Ti2NbVO8 (Imm2), (100) surface, 9.8 Å film; DFT-PBEsol; surface energy 0.8 J/m2
rutile TiO2 (P42/mnm), (001) surface, 7.4 Å film; SevenNet-l3i5 (machine-learned potential); surface energy 1.5 J/m2 [lab value: TiO2 (rutile, P42/mnm): mean surface energy 2.2 J/m² (surface enthalpy)]
YCo4Sn6 (I-42m), (001) surface, 4.6 Å film; DFT-PBEsol; surface energy 1.3 J/m2
BeZnTe2 (Cm, monoclinic), (010) facet, 8.2 Å film; DFT-PBEsol; surface energy 0.4 J/m2
GdNbO4 (P2/c), (001) surface, 10.6 Å film; HSE03 (remark: doubtful: it includes the strain energy of another functional's geometry); surface energy 0.9 J/m2
Rh3In4 (R-3m), (0001) surface, 21.7 Å film; LDA (VWN) (remark: doubtful: it includes the strain energy of another functional's geometry); surface energy 1.2 J/m2
CrRh2 (P-62m, hexagonal), (10-10) facet, 12.2 Å film; MACE-MPA-0 (machine-learned potential); surface energy 2.1 J/m2
Nb4CuGaC2 (P-6m2), (11-20) surface, 7.8 Å film; DFT-r2SCAN (remark: doubtful: it includes the strain energy of another functional's geometry); surface energy 2.6 J/m2
TaMoAs2 (P-3m1), (10-10) surface, 8.6 Å film; DFT-PBEsol; surface energy 1.7 J/m2
CaSc4Zn5 (P4/mmm), (101) surface, 9.9 Å film; r²SCAN+D3(BJ); surface energy 1.7 J/m2
Co2Ag2Cu (C2/m, monoclinic), (001) facet, 16.6 Å film; DFT-r2SCAN; surface energy 1.3 J/m2
HfPd2Cu (I4/mmm, tetragonal), (100) facet, 9.8 Å film; vdW-DF3-opt1 (remark: doubtful: it includes the strain energy of another functional's geometry); surface energy 2.3 J/m2
CeRu4Sn6 (I-42m, tetragonal), (001) facet, 14.6 Å film; SevenNet-0 (machine-learned potential); surface energy 0.8 J/m2
Pb4CdS5 (I4), (110) surface, 6.5 Å film; r²SCAN+rVV10+SOC (remark: doubtful: it includes the strain energy of another functional's geometry); surface energy 0.3 J/m2
WMo2Ge6 (Fmmm), (010) surface, 8.2 Å film; DFT (LDA) (remark: doubtful: it includes the strain energy of another functional's geometry); surface energy 1.8 J/m2
SrV2O6 (C2/m), (110) surface, 10.0 Å film; SevenNet-l3i5 (machine-learned potential); surface energy 0.4 J/m2
CdHgSSe (P3m1, trigonal), (11-20) facet, 6.3 Å film; DFT (LDA) (remark: doubtful: it includes the strain energy of another functional's geometry); surface energy 0.4 J/m2
NaLuO2 (R-3m), (11-20) surface, 9.9 Å film; DFT-HSE06; surface energy 1.6 J/m2
Sr2Cu (I4/mcm, tetragonal), (101) facet, 12.9 Å film; mBEEF (remark: doubtful: it includes the strain energy of another functional's geometry); surface energy 0.4 J/m2
Y2Pt (Pnma), (001) surface, 4.4 Å film; DFT-HSE06 (remark: doubtful: it includes the strain energy of another functional's geometry); surface energy 0.8 J/m2
D024 TiPt3, (0001) facet, 15.7 Å film; DFT (LDA) (remark: doubtful: it includes the strain energy of another functional's geometry); surface energy 2.3 J/m2
Cd4HgSeTe4 (Cm, monoclinic), (010) facet, 4.5 Å film; DFT-r2SCAN; surface energy 0.2 J/m2
Ca3NiIn3Ge2 (P-62m), (10-10) surface, 12.6 Å film; SG4 (remark: doubtful: it includes the strain energy of another functional's geometry); surface energy 1.0 J/m2
KMoPO5Cl (P4/nmm, tetragonal), (100) facet, 9.7 Å film; DFT-HSE06; surface energy 0.4 J/m2